[GGA-PBEsol] Co3IrAl3Ga intermetallic in Pmmm: calculated band gap = 0.00 eV